A sheet of SnSO4 was studied in revPBE, where its VBM depth below vacuum equals 7.88 eV.

Within DFT (PBEsol), orthorhombic HfWTi2O8 (Cmm2, no. 35) is found to have an a of 6.595 angstrom, a length of lattice vector b of 6.705 angstrom, a c-axis lattice parameter of 6.043 angstrom, a mass per unit volume of 7.284 g/cm³ and an average nearest-neighbor distance ⟨dNN⟩ of 1.966 angstrom.

trigonal GaAlNP (P3m1, no. 156) was studied in PET-MAD-S 1.6 (machine-learned potential), where its B0 equals 123 GPa.

Within HSE06@PBE, monoclinic SnSi5Ge6 (C2, no. 5) (biaxially strained by +1% in the (010) plane) is found to have a calculated bandgap energy of 0.83 eV.

hexagonal SbNbS4 (P-6m2, no. 187) (biaxially strained by +2% in the (0001) plane) was studied in MS2, where its D(E) averaged from about 0.2 eV below to about 0.2 eV above EF equals 0.691 states/eV per atom.

hexagonal LuZn3PAs2 (P-6m2, no. 187) (+1% [0001] uniaxial strain) was studied in PBE0@PBE, where its calculated minimum direct band gap equals 2.389 eV.

Within r2SCAN meta-GGA, monoclinic Ta2W3N5 (Cm, no. 8) is found to have a minimum first-shell distance around Ta of 2.185 angstrom and a longest Ta–X distance (X = first-shell neighbor) of 2.219 angstrom.

Within vdW-DF-cx, Ni4GeSi3 (R3) is found to have a D(E) averaged from about 0.2 eV below to about 0.2 eV above EF of 0.357 states/eV per atom.

Within DFT (PBEsol), Sr2WReO6 (Fm-3m) is found to have a cell volume per atom of 12.3 Å³ per atom.

cubic CsHgCl3 (Pm-3m, no. 221) was studied in DFT (PBE), where its D(E) averaged from about 0.2 eV below to about 0.2 eV above EF equals 0.081 states/eV per atom.

rhombohedral In2B3N3As2 (R3m, no. 160) (P = 1.5 GPa) was studied in r²SCAN+rVV10, where its volumetric strain equals -1.793 %.

Within CHGNet 0.3.0 (machine-learned potential), hexagonal HfMoN2 (P-6m2, no. 187) (biaxially strained by +0.5% in the (11-20) plane) is found to have a cell volume per atom of 10.7 Å³ per atom.

Within r2SCAN meta-GGA, cubic V4GaS8 (+2.4% [001] uniaxial strain) (remark: doubtful: the average over energy may be far from the value at the Fermi level itself, and can even change the other way) is found to have a D(E) averaged from about 0.4 eV below to about 0.4 eV above EF of 0.281 states/eV per atom and an electron spin polarization in an energy window around EF of -34.64 %.

trigonal WReS3Te (P3m1, no. 156) was studied in PBE+D3(BJ), where its enthalpy of formation equals -0.42 eV per atom.

Within SevenNet-0 (machine-learned potential), cubic ordered Cd0.25Zn0.75Se (P-43m, no. 215) is found to have a B0 of 54 GPa.

Within DFT-LDA, tetragonal MgSnO2 (P4/nmm, no. 129) (remark: doubtful: it includes the strain energy of another functional's geometry) is found to have an enthalpy of formation of -2.02 eV per atom.

Within rSCAN, CaF2 (Fm-3m) (+1.5% uniaxial strain along [110]) is found to have an E(ε) − E(0) of 0.782 meV/atom and a uniaxial normal stress (compression negative) of 1.598 GPa.

hexagonal TiTa2CN2 (P-6m2, no. 187) (in the TiW2CN2 lattice) was studied in DFT (PBEsol), where its D(E) averaged from about 0.2 eV below to about 0.2 eV above EF equals 0.598 states/eV per atom, its electron spin polarization in an energy window around EF equals -2.95 %, its direction-averaged Drude plasma frequency equals 4.587 eV, its basal-plane Drude plasma energy ħω_p equals 4.968 eV, its c-axis Drude plasma frequency equals 3.711 eV and its direction-averaged ρλ equals 9.013 10⁻¹⁶ Ω m².

Within PET-OMat-S (machine-learned potential), orthorhombic Li2La2SnSi2 (Cmc2_1, no. 36) (remark: without LO-TO splitting) is found to have an ω_max(Γ) of 432 1/cm.

Within DFT (PBE), monoclinic HfGeSi2O8 (Pm, no. 6) (remark: doubtful: it includes the strain energy of another functional's geometry) is found to have an enthalpy of formation of -2.40 eV per atom.

Within DFT (PBEsol), hexagonal CdS (under +2.25% shear between [0001] and [1-100]) is found to have an electron effective mass m* of 0.12 m_e. Experimentally, unstrained CdS (P63mc) has an electron mass of 0.21 m_e (average weighted mass).

Within rev-vdW-DF2, hexagonal NbWSe2Te2 (P-6m2, no. 187) (ε = -1.5% along [11-20], all other strain components zero) is found to have an average nearest-neighbor distance ⟨dNN⟩ of 2.666 angstrom, a minimum first-shell distance around Te of 2.725 angstrom and a longest Te–X distance (X = first-shell neighbor) of 2.733 angstrom.

tetragonal Sr2SnPbO6 (I4/m, no. 87) was studied in DFT-LDA, where its enthalpy of formation equals -2.41 eV per atom.

Within WC, In3PSb2 (I-4m2) (+1.5% biaxial strain in the (001) plane) is found to have a cell volume per atom of 31.7 Å³ per atom.

MnP-type NiSi (Pnma, no. 62) (under biaxial strain of +2.4% in the (100) plane, other dimensions fixed) was studied in DFT (PBE), where its average nearest-neighbor distance ⟨dNN⟩ equals 2.310 angstrom, its minimum first-shell distance around Si equals 2.310 angstrom and its longest Si–X distance (X = first-shell neighbor) equals 2.731 angstrom.

rhombohedral Hf2WTi2C5 (R3m, no. 160) was studied in LAK, where its cell volume per atom equals 11.3 Å³ per atom.

Within PBE0@PBE, Li4TeO5 (P-1) (-3% biaxial strain in the (010) plane) is found to have a calculated minimum direct band gap of 5.707 eV.

Within DFT (PBE), RbKDy2S4 (C2/m) (-2% biaxial strain in the (001) plane) is found to have a cell volume per atom of 26.3 Å³ per atom.

Zn4SSeTe2 (Pm) (at 1.5 GPa) was studied in DFT-LDA, where its cell volume per atom equals 23.4 Å³ per atom.

Within DFT (PBE), a sheet of Al2TeSe (remark: doubtful) is found to have a VBM depth below vacuum of 5.31 eV.

Within GW (G0W0@PBE), In2Si2O7 (C2/m) is found to have a calculated minimum direct band gap of 4.671 eV.

cubic Nb3Pb (Pm-3m, no. 221) was studied in DFT (PBE) (remark: doubtful: the k-mesh, or the interpolation on it, may be too coarse), where its D(E) averaged from about 0.2 eV below to about 0.2 eV above EF equals 1.042 states/eV per atom and its mean Fermi velocity ⟨vF⟩ equals 3.164 10⁵ m/s.